formula & symmetry & case & theory & K0 [GPa] & measured \\
\hline
Li5PTe & P4/mmm, #123 & - & DFT-PBEsol & 36 & - \\
CsSrH3 & Pm-3m, #221 & - & DFT-PBEsol & 21 & - \\
Ta4Sb2AsP & P-3m1, #164 & keeping the Hf4Sb2AsP lattice & DFT-PBEsol & 101 & - \\
CdAt2 & R-3m, #166 & - & rVV10 & 20 & - \\
Li7Nb12S24 & P-1, #2 & - & DFT-PBEsol & 61 & - \\
Al & Fm-3m & - & PET-OMat-S (machine-learned potential) & 76 & bulk modulus 75 GPa (pure, soft) \\
ZrTa3Si2C6 & P3m1 & - & PET-OMAD-S (machine-learned potential) & 197 & - \\
Ta2MnFeIr2Al2 & P-4m2, #115 & - & DFT (LDA) & 262 & - \\
VCu2 & Immm & - & DFT-PBEsol & 187 & - \\
CaZnSb2 & I4/mmm, #139 & - & SG4 & 47 & - \\
RbN3 & R-3m & - & DFT-PBEsol & 16 & RbN3 (I4/mcm): bulk modulus 24 GPa \\
Sr2ZrSnO6 & C2/m, #12 & - & DFT-PBEsol & 158 & - \\